Computed values

Sr2La2CoFeO8 (space group Pm) | DFT-HSE06 | sizes of the largest moments within atomic spheres (Fe) 3.87 μB | sizes of the largest moments within atomic spheres (Co) 1.89 μB | sizes of the largest moments within atomic spheres (O) 0.13 μB
Y<sub>6</sub>Al<sub>2</sub>N (space group #225) | DFT-r2SCAN | mean Bader charge (Y) 1.24 e | mean Bader charge (Al) -2.31 e | mean Bader charge (N) -2.12 e
CsTlGeOSe<sub>2</sub> (space group #12) | r²SCAN+rVV10 | calculated band gap 2.4 eV
Cu6ZnGa2 (space group C2/m) | DFT-r2SCAN (remark: metallic, and in good metals electrons carry most of the heat) | bulk over shear modulus 3.61 | longitudinal sound speed 4.70 km/s | transverse sound speed 2.12 km/s | mean sound speed 2.39 km/s | Debye temperature 307 K | minimum lattice thermal conductivity 0.93 W/(m K)
InSnBi2 (space group P4/mmm) | r²SCAN+rVV10 | states at the Fermi level per eV per atom of its element (In 5s) 0.14 | states at the Fermi level per eV per atom of its element (In 5p) 0.22 | states at the Fermi level per eV per atom of its element (Sn 5s) 0.080 | states at the Fermi level per eV per atom of its element (Sn 5p) 0.45 | states at the Fermi level per eV per atom of its element (Bi 6s) 0.028 | states at the Fermi level per eV per atom of its element (Bi 6p) 0.58
MnRh<sub>2</sub>Ir (space group #139) | DFT-r2SCAN | electrons per atom (filled shells, Mn 3d) 5.5 | band centre from the Fermi level (filled shells, Mn 3d) -3.00 eV | electrons per atom (filled shells, Rh 4d) 8.3 | band centre from the Fermi level (filled shells, Rh 4d) -3.04 eV | electrons per atom (filled shells, Ir 5d) 7.9 | band centre from the Fermi level (filled shells, Ir 5d) -3.43 eV
Sr<sub>2</sub>PdSb (space group #11) | r²SCAN+rVV10 | mean Bader charge (Sr) 1.34 e | mean Bader charge (Pd) -1.29 e | mean Bader charge (Sb) -1.38 e
Ba2B6O9(OH)4 (space group P21) | DFT-HSE06 | calculated least direct gap 7.23 eV | calculated band gap with spin-orbit coupling 7.23 eV
Y<sub>4</sub>Cu<sub>2</sub>Ga<sub>5</sub> (space group #10) | DFT-r2SCAN | unscreened plasma energy of free electrons 4.23 eV | least unscreened plasma energy over polarisations 3.14 eV | lowest plasmon 13.98 eV | plasmonic quality −ε1/ε2 at 633 nm 0.23 | sunlight absorbed by an opaque piece 38 % | daylight through a 10 nm film 28 %
Cs2OsOCl5 (space group I4mm) | r²SCAN+rVV10 | mean spins with what they induce (Os) 3 μB
Sc<sub>2</sub>Ir<sub>5</sub>Ge (space group #55) | DFT-r2SCAN | mean Bader charge (Sc) 1.63 e | mean Bader charge (Ir) -0.72 e | mean Bader charge (Ge) 0.34 e
Li<sub>2</sub>HgO<sub>2</sub> (space group #139) | DFT-r2SCAN | calculated least direct gap with spin-orbit coupling 1.38 eV
Sr3Fe2TcO9 (space group C2/m) | r²SCAN+U | site moments (Tc) -0.50 μB
ScCuGa<sub>2</sub> (space group #63) | DFT-r2SCAN | nearest neighbours (Cu–Ga) 2.50 Å | nearest neighbours (Sc–Cu) 2.79 Å
NiReF<sub>6</sub> (space group #2) | r²SCAN+U+rVV10 | electron effective mass 7.30 m_e
LaMg2CrN4 (space group Pmn21) | DFT-r2SCAN | site moments (Cr) 0.82 μB